Simulation summary

DFT (r2SCAN) run on tetragonal Co2Pt3 (I4/mmm) finished: shear modulus μ = 99 GPa, tensile modulus = 260 GPa
r2SCAN+U run on (1 0 1)-oriented orthorhombic MnB2O4 surface (Pbcn) finished: surface energy = 0.52 J/m²
DFT (r2SCAN) run on ScTi7Al24 (P4/mmm) finished: enthalpy of formation = -0.42 eV per atom
DFT (r2SCAN) run on Zr2ZnN (P63/mmc), slab: large finished: F adsorption energy (r2SCAN) = -2.98 eV
r2SCAN+rVV10 run on BaSn3 (P63/mmc) finished: particle elongation (Gibbs–Wulff construction) = 1, flatness of the crystal's equilibrium form = 1.22, area fraction of the dominant facet family in the Wulff shape = 47 %, Wulff-shape surface energy Σγ_hkl A_hkl/ΣA_hkl = 0.522 J/m², 5 nm particle formation energy = -0.411 eV per atom, sphericity (Wulff construction) = 0.95
r2SCAN+rVV10 run on orthorhombic Li2GeO3 (Cmc2_1) finished: density = 3.57 g/cm3, energy relative to competing phases = 25 meV per atom, cohesive energy = 4.80 eV per atom [measured: density = 3.53 g/cm³ (orthorhombic)]
r2SCAN+U run on murdochite-type Ni6MnO8, neutral Ni vacancy (VNi) finished: vacancy-induced change in total magnetic moment = 0.00 Bohr magnetons
DFT (r2SCAN) run on Ti5MnCo6 (Immm) finished: highest magnetic moment on any atom = 3.59 Bohr magnetons, J_s = 0.64 T, modulus of the electron spin polarization P(E_F) = 63 %, magnetic energy difference ΔE = E_other − E_FM (lowest-energy other order) = 35 meV per magnetic atom
hybrid DFT (HSE06) run on tetragonal LiCuO (I4/mmm) finished: calculated smallest valence-to-conduction band separation at the same k-point = 2.99 eV
r2SCAN+rVV10 run on orthorhombic CuMgO2 (Cmme) finished: K_0 = 166 GPa
r2SCAN+rVV10 run on tetragonal LaBiOS2 finished: volume = 22.7 A^3/atom
r2SCAN+U run on V3Si2O8 (Pc), neutral V vacancy, V-rich finished: formation enthalpy = 2.95 eV
hybrid DFT (HSE06) run on tetragonal CuAlOSe (P4/nmm) finished: net spin moment = 0.00 μB/atom
DFT (r2SCAN) run on Ra3Zn2Ga (C2/c) finished: average formation energy E_f for a vacancy set = 0.94 eV
the study of doping limits (r2SCAN+rVV10, against HSE06's band edges) run on monoclinic CdSnSbAs (Cc) finished: n-type pinning energy below the CBM = -0.58 eV, p-type doping limit above the VBM = -0.13 eV
hybrid DFT (HSE06) run on Ge4TeSe3 (Pmn21) finished: calculated bandgap = 0.88 eV
DFT (r2SCAN) run on MgIr7 (Fm-3m) finished: net spin moment = 0.00 μB/atom
r2SCAN+rVV10 run on La9As5O5 (P4/n) finished: net spin moment = 0.00 μB/atom
DFT (r2SCAN) run on La6CoPb2 (Amm2) finished: net spin moment = 0.00 μB/atom
G₀W₀@HSE06 run on Zr3O3N2 (Cmcm), start: HSE06 finished: smallest direct quasiparticle gap from G0W0 on top of HSE06 = 4.92 eV, smallest vertical gap relative to the band gap E_g, both from HSE06-based G₀W₀ = 0.19 eV
DFT (r2SCAN) run on TaPd8 (I4/mmm) finished: calculated bandgap = 0.00 eV
DFT (r2SCAN) run on (3 1 -3)-oriented monoclinic Ni5Ge3 surface (C2/c), NM calculation finished: surface energy = 1.62 J/m²
DFT (r2SCAN) run on Y3HfN4 (R-3m) finished: K_0 = 195 GPa
hybrid DFT (HSE06) run on SiAs2Te4 (R-3m) finished: calculated bandgap = 0.21 eV
r2SCAN+rVV10 run on tetragonal SrRuGe (P4/nmm) finished: shear modulus μ = 36 GPa, tensile modulus = 88 GPa
r2SCAN+U run on cubic SrTiO3 (Pm-3m) finished: enthalpy of formation = -3.46 eV per atom [measured: formation enthalpy = -400.9 kcal/mol (298 K)]
DFT (r2SCAN) run on (1 1 2)-oriented tetragonal Ti5Ga3 surface (I4/mcm) finished: surface energy = 1.94 J/m²
r2SCAN+rVV10 run on As14Te13S8 (R-3) finished: net spin moment = 0.00 μB/atom
DFT (r2SCAN) run on (0001)-oriented hexagonal LaMgCu2 surface (P6_3/mmc) finished: surface energy = 0.92 J/m²
DFT (r2SCAN) run on rhombohedral Sc6S5 (R-3m) finished: density = 3.46 g/cm3, energy relative to competing phases = 65 meV per atom, cohesive energy = 5.41 eV per atom, density of states at the Fermi energy = 0.50 per eV per atom
DFT (r2SCAN) run on RbCo2Al9 (P6/mmm) finished: average formation energy E_f for a vacancy set = 1.78 eV
DFT (r2SCAN) run on orthorhombic SrY4O6 (Cmcm) finished: volume = 14.5 A^3/atom